Task: estimate the r2SCAN+rVV10 result for an N atom (bonded to 2 C and Hf; one of 2 alike) of intact adsorbed Hf(NMe2)4 on pristine (-111) facet of m-HfO2 (coverage 0.76 per nm²).
Answer: shortest bond length N-C 1.44 Å, longest bond length N-C 1.45 Å, bond length N-Hf 2.07 Å and height above the adsorbate-free surface's top heavy atom 2.7 Å

Task: estimate the ωB97X-D3(BJ) result for the reactant complex of the gas-phase ligand exchange AlH(CH3)2 + SiH3N(CH3)2 → AlH(N(CH3)2)(CH3) + SiH3CH3 (singlet).
Answer: Si-C distance (bond that the reaction forms) 3.86 Å and Si-C Mayer bond order (bond that the reaction forms) 0.00

Task: estimate the r2SCAN meta-GGA result for an In atom (bonded to 6 O; 3.40 Å from the defect) at an O vacancy holding two H (charge +2; as one H on metal and a hydroxyl; the missing O was bonded to 4 In; nearest metals In at 2.0 Å, In at 2.3 Å, In at 2.4 Å, In at 3.0 Å and In at 3.7 Å) in amorphous In2O3 (remark: not checked against measurements; a learned potential made the glass; without the cell's charged background, about 0.2 eV higher per unit of positive charge; with the core hole its sign may differ).
Answer: initial-state In 1s binding-energy shift (relative to its element's mean in the defect-free film) -0.43 eV and initial-state In 1s binding-energy shift (relative to the same atom without the defect) -0.02 eV

Task: estimate the LAK on r2SCAN geometries result for an H atom (neighbours Zn at 1.70 Å (which has 4 O), In at 1.96 Å (4 O); nearest O at 2.17 and 2.39 Å) at interstitial H (charge 0; as H on metal; nearest metals Zn at 1.7 Å, In at 2.0 Å, Zn at 2.3 Å, In at 2.8 Å and In at 2.9 Å) in non-crystalline In-Zn oxide of metal composition In:Zn = 1:2 (remark: a learned potential made the glass; the structure isn't a minimum in HSE06; this form is never the stable one in HSE06).
Answer: isotropic ¹H hyperfine coupling 562 MHz, principal ¹H hyperfine value (smallest in size) 559 MHz, principal ¹H hyperfine value (middle in size) 561 MHz and principal ¹H hyperfine value (largest in size) 565 MHz